DFT results

| formula | case | method | remark | initial-state In 1s binding-energy shift (relative to its element's mean in the defect-free film) [eV] | initial-state In 1s binding-energy shift (relative to the same atom without the defect) [eV] |
|---|---|---|---|---|---|
| amorphous InGaZnO4 | In atom (with a share of the trapped electrons; neighbours O at 2.19, 2.45 and 2.45 Å; nearest metal Ga at 2.81 Å; 2.55 Å from the defect) at an O vacancy holding one H (charge -1; as H on metal; the missing O was bonded to 1 Ga and 2 Zn; nearest metals Ga at 1.8 Å, Zn at 2.1 Å, In at 2.5 Å, Zn at 3.0 Å and Zn at 3.4 Å) | DFT (r2SCAN) | not checked against measurements; a learned potential made the glass; metals trap two of the electrons, and in HSE06 such forms are almost never as stable as charge +1; includes a lasting rearrangement of the glass; without the cell's charged background, about 0.2 eV higher per unit of positive charge; with the core hole its sign may differ | 0.85 | 0.38 |